## cubic C (space group Fd-3m), lattice C atom given an initial recoil energy, PKA coordinated by 4 C, 184-atom supercell, 0 K, recoil direction [-0.04 -0.73 1], 35° from the direction to a bonded neighbor, impact parameter 0.4 Å with the C atom 2.5 Å ahead, single trajectory, PKA energy 27.1 eV
RPBE on r2SCAN geometries results
remark: not checked against measurements
trajectory maximum of E<sub>pot</sub> − E<sub>pot</sub>(perfect crystal): 22.53 eV

## Si (space group Fd-3m), recoiling Si atom, bonded to 4 Si, 144-atom cell at 0 K, kicked along [1 0.31 -0.38], 56° from pointing at a bonded neighbour, on a line that passes 0.2 Å from the Si atom 4.5 Å ahead, one trajectory after a recoil of 17.2 eV
PBEsol on r2SCAN geometries results
remark: not checked against measurements
trajectory maximum of E<sub>pot</sub> − E<sub>pot</sub>(perfect crystal): 12.90 eV

## hexagonal CSi (space group P6<sub>3</sub>mc), lattice Si atom given an initial recoil energy, single 51.4 eV recoil event, 4H structure, one of the nonequivalent lattice sites, 4-fold coordinated by C, 192-atom simulation cell, T = 0 K, initial velocity along [0.83 -1 0.17 -0.06] at 51° to a nearest-neighbor direction, aimed 0.6 Å wide of the C atom 3.6 Å ahead
RPBE on r2SCAN geometries results
remark: not checked against measurements
trajectory maximum of E<sub>pot</sub> − E<sub>pot</sub>(perfect crystal): 38.69 eV

## Al2O3, recoiling O atom, corundum structure, bonded to 4 Al, 190-atom cell at 0 K, kicked about 3° off the line of one of its bonds, towards that neighbour, 3° from pointing at a bonded neighbour, 120° from the c axis, on a line that passes 0.1 Å from the Al atom 1.9 Å ahead, one trajectory after a recoil of 42.8 eV
r²SCAN results
remark: not checked against measurements
trajectory maximum of E<sub>pot</sub> − E<sub>pot</sub>(perfect crystal): 31.62 eV

## cubic ordered Si<sub>0.5</sub>Ge<sub>0.5</sub> (space group F-43m), lattice Ge atom given an initial recoil energy, PKA coordinated by 4 Si, 144-atom supercell, 0 K, recoil direction [0.32 -0.48 1], 26° from the direction to a bonded neighbor, impact parameter 1.1 Å with the Si atom 2.2 Å ahead, single trajectory, PKA energy 17.2 eV
r2SCAN molecular dynamics results
potential energy relative to the perfect crystal at 668.33 fs: 10.10 eV
potential energy relative to the perfect crystal at 996.23 fs: 9.10 eV

## O<sub>2</sub>Si, lattice O atom given an initial recoil energy, α-quartz form, 0 K, 180-atom system, one knock-on event transferring 13.1 eV in the [-0.78 1 -0.22 -0.16] direction to an atom with 2 bonded Si neighbours, aimed 89° away from one, initial line of flight missing the O site 3.5 Å ahead by 0.8 Å
PBEsol on r2SCAN geometries results
remark: not checked against measurements
trajectory maximum of E<sub>pot</sub> − E<sub>pot</sub>(perfect crystal): 10.19 eV

## hexagonal AlN (space group P6<sub>3</sub>mc), lattice N atom given an initial recoil energy, WZ, PKA coordinated by 4 Al, 192 atoms, 0 K, [0.19 0.81 -1 0.17] recoil, 14° to a PKA→bonded neighbor vector, impact parameter b = 0.4 Å for Al 1.8 Å downrange, single run, E<sub>PKA</sub> = 61.6 eV
r2SCAN molecular dynamics results
potential energy relative to the perfect crystal at 26.04 fs: 33.11 eV
potential energy relative to the perfect crystal at 38.42 fs: 35.43 eV
potential energy relative to the perfect crystal at 58.45 fs: 42.95 eV
potential energy relative to the perfect crystal at 88.06 fs: 42.33 eV
potential energy relative to the perfect crystal at 130.55 fs: 31.46 eV
potential energy relative to the perfect crystal at 195.73 fs: 28.84 eV

## HfO<sub>2</sub>, lattice Hf atom given an initial recoil energy, monoclinic baddeleyite structure, axes a < b < c, β = 99°, bonded to 7 O, 192-atom cell at 0 K, kicked about 3° off [100], 33° from pointing at a bonded neighbour, on a line that passes 1.1 Å from the O atom 1.7 Å ahead, one trajectory after a recoil of 14.3 eV
r2SCAN molecular dynamics results
remark: may be off, as a trajectory didn't conserve energy well
potential energy relative to the perfect crystal at 8.04 fs: 1.21 eV
potential energy relative to the perfect crystal at 14.18 fs: 2.88 eV
potential energy relative to the perfect crystal at 21.07 fs: 4.92 eV
potential energy relative to the perfect crystal at 28.29 fs: 6.64 eV
potential energy relative to the perfect crystal at 43.29 fs: 7.52 eV
potential energy relative to the perfect crystal at 62.04 fs: 8.79 eV

## cubic Ge (space group Fd-3m), lattice Ge atom given an initial recoil energy, PKA coordinated by 4 Ge, 144-atom supercell, 0 K, recoil direction [-1 -0.32 -0.49], 54° from the direction to a bonded neighbor, impact parameter 0.6 Å with the Ge atom 4.7 Å ahead, single trajectory, PKA energy 14.3 eV
HSE06 on r2SCAN geometries results
remark: not checked against measurements
trajectory maximum of E<sub>pot</sub> − E<sub>pot</sub>(perfect crystal): 12.30 eV

## MgO (space group Fm-3m), recoiling Mg atom, bonded to 6 O, 184-atom cell at 0 K, kicked along [-1 -0.15 0.14], 12° from pointing at a bonded neighbour, on a line that passes 0.4 Å from the O atom 2.0 Å ahead, one trajectory after a recoil of 81 eV
r2SCAN molecular dynamics results
potential energy relative to the perfect crystal at 34.13 fs: 46.94 eV
potential energy relative to the perfect crystal at 52.39 fs: 52.99 eV
potential energy relative to the perfect crystal at 76.65 fs: 49.40 eV
potential energy relative to the perfect crystal at 114.34 fs: 39.84 eV
potential energy relative to the perfect crystal at 173.14 fs: 34.66 eV
potential energy relative to the perfect crystal at 257.46 fs: 27.28 eV

## N<sub>4</sub>Si<sub>3</sub>, lattice Si atom given an initial recoil energy, β-Si<sub>3</sub>N<sub>4</sub> lattice, 182 atoms, T = 0 K, one run, 56.3 eV primary knock-on atom with 4 bonds to N, launched along [-0.23 -0.31 0.54 1] at 41° to the vector to a bonded neighbour, aimed to miss the N atom 3.8 Å ahead by 0.8 Å
r2SCAN molecular dynamics results
potential energy relative to the perfect crystal at 3.44 fs: 6.92 eV
potential energy relative to the perfect crystal at 5.21 fs: 10.38 eV
potential energy relative to the perfect crystal at 7.74 fs: 10.84 eV
potential energy relative to the perfect crystal at 11.11 fs: 16.24 eV
potential energy relative to the perfect crystal at 16.32 fs: 30.87 eV
potential energy relative to the perfect crystal at 25.23 fs: 27.27 eV

## Si2N2O, recoiling O atom, sinoite structure, axes c < b < a, bonded to 2 Si, 200-atom cell at 0 K, kicked along [-0.25 0.08 -1], 75° from pointing at a bonded neighbour, on a line that passes 0.5 Å from the Si atom 4.8 Å ahead, one trajectory after a recoil of 10.9 eV
r2SCAN molecular dynamics results
potential energy relative to the perfect crystal at 2.94 fs: 0.68 eV
potential energy relative to the perfect crystal at 3.92 fs: 1.09 eV
potential energy relative to the perfect crystal at 5.91 fs: 2.00 eV
potential energy relative to the perfect crystal at 9.01 fs: 3.53 eV
potential energy relative to the perfect crystal at 12.38 fs: 5.17 eV
potential energy relative to the perfect crystal at 19.06 fs: 7.56 eV

## S<sub>2</sub>W, lattice S atom given an initial recoil energy, 2H polytype, bonded to 3 W, 150-atom cell at 0 K, at r2SCAN+rVV10's lattice, kicked about 3° off the line of one of its bonds, towards that neighbour, 3° from pointing at a bonded neighbour, 47° from the c axis, on a line that passes 0.1 Å from the W atom 2.4 Å ahead, one trajectory after a recoil of 17.2 eV
r²SCAN results
remark: not checked against measurements
trajectory maximum of E<sub>pot</sub> − E<sub>pot</sub>(perfect crystal): 15.06 eV

## cubic AsGa (space group F-43m), lattice As atom given an initial recoil energy, PKA coordinated by 4 Ga, 144-atom supercell, 0 K, recoil direction [0.17 -1 0.01], 48° from the direction to a bonded neighbor, impact parameter 1.6 Å with the Ga atom 4.4 Å ahead, single trajectory, PKA energy 15.7 eV
r²SCAN results
remark: not checked against measurements
trajectory maximum of E<sub>pot</sub> − E<sub>pot</sub>(perfect crystal): 12.36 eV